DFT results

1. FeCo5 (space group No. 65): DFT (r2SCAN) d(log moment)/d(log volume) 0.38, hydrostatic bulk modulus 210 GPa